According to DFT-r2SCAN, trigonal Cu<sub>2</sub>P<sub>2</sub>Th (#164) (face: (0 0 1)) has a proportion of the equilibrium crystal habit covered by {0001} faces of 21 %. At the r²SCAN+rVV10 level, trigonal EuLi<sub>2</sub>Te<sub>2</sub> (#164) (face: (0 0 1)) shows a proportion of the equilibrium crystal habit covered by {0001} faces of 24 %.